Calculated properties

AgZn8Ga5 (space group No. 82) by DFT (r2SCAN) -> colour CIELAB (L*) 91, colour CIELAB (a*) 0.00, colour CIELAB (b*) 0.00, colour CIELAB (C*) 0.00
KLuCoO3 (space group No. 63) by r2SCAN+U -> electron mass (along c) 2.0 m_e, electron mass (along a) 2.8 m_e
Fe2(PO4)Cl (space group No. 15) by r2SCAN+U -> electrons per atom (filled shells, Fe 3d) 6.2, band centre from the valence band top (filled shells, Fe 3d) -3.36 eV, electrons per atom (filled shells, P 3p) 1.0, band centre from the valence band top (filled shells, P 3p) -6.53 eV, electrons per atom (filled shells, O 2p) 5.1, band centre from the valence band top (filled shells, O 2p) -4.33 eV
Ce2H2ICl3 (space group P3m1) by r2SCAN+rVV10 -> distance to the next valence band of its spin 0.00 eV, distance to the valence top of the other spin 1.72 eV